First-principles data

Crystal; Space group; System; Functional; Remark; Surface energy per unit area [J/m^2]
MgAlSi; Pnma; (001) face; r2SCAN meta-GGA; -; 0.72
Gd3BiO3; C2/m; (31-2) face; r²SCAN+rVV10; -; 0.90
ordered MgTe0.8S0.2; I-4; (211) face; r²SCAN+rVV10; -; 0.62
Y3SnN2; P6_3/mmc; (10-10) face; r²SCAN+rVV10; -; 1.32
calcium copper ruthenate; Im-3; (321) face; r2SCAN meta-GGA; -; 1.52
Ti2W; P-3m1; (01-12) face; r2SCAN meta-GGA; -; 2.32
LiCa3OsO6; R-3c; (10-14) face; r2SCAN meta-GGA; -; 1.34
Ir2B3; P6_3/mmc; (10-11) face; r2SCAN meta-GGA; -; 1.93
ordered HgSe0.2S0.8; R3m; (11-20) face; r²SCAN+rVV10; -; 0.35
Ca2NiRh3; R-3m; (0001) surface, no spin; r2SCAN meta-GGA; -; 1.45
NaCaYF6; P3; (10-10) surface; r2SCAN meta-GGA; may be polar; 0.84
Y3Ni19B10; C2/m; (310) face, treated as non-magnetic; r2SCAN meta-GGA; -; 2.26
Sb3Te2; P-3m1; (10-12) face; r2SCAN meta-GGA; perhaps lowered by a distortion; 0.31
Li4F3; R-3m; (01-12) face; r²SCAN+D4; perhaps lowered by a distortion; 0.57
LaPd2Ga3; P6/mmm; (10-10) face; r2SCAN meta-GGA; -; 1.10
Y2Nb2C3; C2/m; (101) face; r2SCAN meta-GGA; -; 1.74
LaNi3Ge2; Imma; (121) face, treated as non-magnetic; r2SCAN meta-GGA; -; 1.07
Ta4Ga2C; Pbam; (011) face; r2SCAN meta-GGA; -; 2.62
Sn3GeO8; Immm; (001) surface; r2SCAN meta-GGA; -; 1.21
ScAgAl5; P4/mmm; (111) surface; r2SCAN meta-GGA; -; 1.08
Cu2CdSiSeS3; Cm; (111) face; r2SCAN meta-GGA; -; 0.50
ZrCoNi; Imma; (011) face; r2SCAN meta-GGA; -; 2.23
CsCl-type ThBi; -; (211) face; r2SCAN meta-GGA; -; 0.71
Nb5Si3B; P6_3/mcm; (10-10) face; DFT (PBEsol); -; 2.48
Gd2Pt; Pnma; (010) face; r2SCAN meta-GGA; -; 0.96
CsNd2Ag3Te5; Cmcm; (150) surface; r²SCAN+rVV10; perhaps lowered by a distortion; 0.42
Mn5SiB2; I4/mcm; (102) face; r2SCAN meta-GGA; -; 2.27
Ti3Pt; Pm-3n; (100) surface; r²SCAN+rVV10; -; 2.50
Tl2HfSe3; P2_1/m; (10-2) face; r²SCAN+rVV10; -; 0.28
Hf3HgN; Cmcm; (001) face; r2SCAN meta-GGA; -; 1.97
TiV2O4; Fd-3m; (331) face; r²SCAN+rVV10; -; 2.00
magnesium orthostannate; P4_122; (001) face; r2SCAN meta-GGA; -; 1.40